DFT results

BaIrNiSi2 in I-4m2 | GGA-PBEsol | DOS within ~0.4 eV of E_F: 0.571 states/eV per atom
U4CoPt3Sn2 in Amm2 | rVV10 (remark: doubtful) | DOS within ~0.4 eV of E_F: 2.015 states/eV per atom | electron spin polarization in an energy window around E_F: 64.63 % | maximum spin magnetic moment on a single atom: 1.897 Bohr magnetons